DFT results

* GeNb3N4 (space group P-3m1): r2SCAN density 7.61 g/cm³, energy above competing phases 381 meV/atom, cohesive energy 5.98 eV/atom, states at Fermi level 0.36 per eV per atom
* YNb3O6 (space group P6322): r2SCAN formation energy -2.97 eV per atom
* RaCl2 (space group Pnma, no. 62): r2SCAN+rVV10 magnetic moment 0.00 μB per atom
* LiSrCdInSe4 (space group I-4, no. 82): r2SCAN calculated least direct gap 2.20 eV